DFT results

CdZn2Se3 [Cc] by hybrid DFT (HSE06) → calculated Eg 1.97 eV
As2EuNiV [I-4m2, tetragonal] by hybrid DFT (HSE06) → average DOS within approximately ±0.2 eV of the Fermi level 0.200 states/eV per atom, spin polarisation of the electronic states near the Fermi level 28.59 %, largest local magnetic moment (spin contribution) 6.669 μB